Calculated properties

Compound  Space group  System  Functional  Remark  Result
theta-Al2O3  C2/m  defect pair of a Hf atom occupying an Al lattice site and an Al vacancy, charge -1, spin 1/2, on the Al site with 4 O at a mean 1.77 Å and the Al site with 6 O at a mean 1.93 Å, about Cs symmetry, nucleus: Al with 6 O at 1.84 to 2.05 Å, 1.89 Å from the atom with the most spin, mean of 2 alike  PBEsol on HSE06 geometries  -  aluminum-27 nuclear quadrupole coupling eQV_zz/h 3.70 MHz; spin density integrated over the atom's Voronoi cell -0.004 electrons
Si2Cl6* → 2 SiCl3* step on MoSi2(112) (tetragonal, Si-terminated) at an I precoverage of 4.8 atoms per nm²  -  1.24 nm² surface supercell  harmonic transition-state theory on RPBE//rev-vdW-DF2  the barrier may be too high, as the path starts above the reactants' lowest state; the surface itself rearranges; the layer rearranges into a higher form than its reference, and a lower one may exist; may be too fast, as any rise to the separated fragments isn't counted  log10(s_r) at 300 °C, with s_r the reactive sticking coefficient without blocking by the layer -53.8
vacancy-compensated Ca-doped Pca2₁ ZrO2, Ca on 6.25% of cation sites and vacancies on 3.12% of O sites  -  epitaxially strained to the (111) plane of the polar phase at 0% biaxial strain, in its own lowest-energy orientation, single Zr30Ca2O62 SQS  HSE06 on r2SCAN+rVV10 geometries  not checked against measurements; the best-oriented polar phase is strongly distorted  calculated band gap (counting any defect levels) 5.33 eV
gaseous Ir(hfac)(C2H4)  -  name: (ethylene)(hexafluoroacetylacetonato)iridium  binary-encounter-Bethe (BEB) theory on G0W0 levels//ωB97X-D3(BJ)  not checked against measurements  Maxwell-averaged electron ionisation rate coefficient ⟨σv⟩ at T_e = 2 eV 1.1e-15 m³/s; Maxwell-averaged electron ionisation rate coefficient ⟨σv⟩ at T_e = 3 eV 7.2e-15 m³/s; Maxwell-averaged electron ionisation rate coefficient ⟨σv⟩ at T_e = 5 eV 4e-14 m³/s; Maxwell-averaged electron ionisation rate coefficient ⟨σv⟩ at T_e = 10 eV 2e-13 m³/s